First-principles data

## an N dangling bond (backed by two Si and one Ga) with added F near the interface of Si3N4 on the polar faces of Al0.25Ga0.75N, 1.4 Å into the amorphous Si3N4 from interface 1, the metal face, (0001), of Al0.25Ga0.75N against Si3N4
HSE06 results
remark: one site in one model
net spin moment (charge state 0): 0.00 μB
length of the F atom's shortest bond, to N (charge state 0): 1.434 Å
intrinsic atomic orbital (IAO) charge of the F atom (charge state 0): -0.21 e

## interstitial H near the SiO2/Si0.75Ge0.25(110) interface, with Si0.75Ge0.25 strained to match Si, Si0.75Ge0.25 side of interface 2, 9.5 Å in, coordinated by 2 Si when charged +1 and by 1 Si when charged -1
HSE06 results
remark: one site in one model
net spin moment (charge state -1): 0.00 μB
length of the H atom's shortest bond, to Si (charge state -1): 1.641 Å
intrinsic atomic orbital (IAO) charge of the H atom (charge state -1): -0.23 e

## N on O's site near the interface of amorphous HfO2 on amorphous InGa3Zn2O8, 2.3 Å into the amorphous InGa3Zn2O8 from interface 1, at a site bonded to 2 Ga + 1 In
HSE06 results
remark: one site in one model
net spin moment (charge state 0): 1 μB
length of the N atom's shortest bond, to Ga (charge state 0): 1.872 Å
intrinsic atomic orbital (IAO) charge of the N atom (charge state 0): -0.81 e
largest Hirshfeld spin of one atom, on N (charge state 0): 0.77 μB

## Ge dangling bond (backed by three O) with P in place of the Ge near the interface of GeO2 on Ge(001), distance from interface 2 into the amorphous GeO2: 3.6 Å
HSE06 results
remark: one site in one model
net spin moment (charge state +1): 1 μB
length of the P atom's shortest bond, to O (charge state +1): 1.522 Å
intrinsic atomic orbital (IAO) charge of the P atom (charge state +1): 1.76 e
largest Hirshfeld spin of one atom, on P (charge state +1): 0.58 μB